r2SCAN predicts that the (100) facet of TaPtNiCu (I-4m2) (7.5 Å thick film) has a mean NN distance of 2.585 Å, a z_max − z_min of the slab's atomic positions of 5.879 Å and a shortest nearest-neighbor distance of 2.505 Å.
vdW-DF-cx predicts that neutral H in an interstitial position in Ba2SrAg (R3m) (supercell size: 28 atoms, reference: pure elements) (remark: doubtful: it includes the strain energy of another functional's geometry) has a ΔEf of -1.0 eV.